crystal; symmetry; functional; lightness in the CIE L*a*b* color space; CIELAB a* (+ red, − green); b*; colour coordinate C* (CIELAB)
Ti7Bi2; P-62m; r2SCAN; 78; 1; 4; 4